Computed values

Calculations on an O atom (bonded to 2 Ga and 2 Zn; 2.75 Å from the defect) at an O vacancy holding two H (charge +2; as one H on metal and a hydroxyl; the missing O was bonded to 2 Ga and 1 Zn; nearest metals Ga at 2.0 Å, Zn at 2.1 Å, Ga at 2.5 Å, Ga at 3.1 Å and In at 3.4 Å) in amorphous InGaZnO4 with r²SCAN (remark: such values missed their lab check; a learned potential made the glass) yield a C_Q(¹⁷O) of 4.29 MHz and an EFG asymmetry parameter η of 0.44.